First-principles data

[HSE06] monoclinic O2Zr in P2_1/c, Ga–Sc complex (GaZr–ScZr), charge -1, spin 1/2, about C1 symmetry, nucleus: Zr with 7 O at 2.05 to 2.28 Å, 2.28 Å from the atom with the most spin (remark: this charge is never the stable one; the isotropic part lacks core polarization): b(⁹¹Zr) (axial hf coupling, A∥ = a + 2b) = 0.60 MHz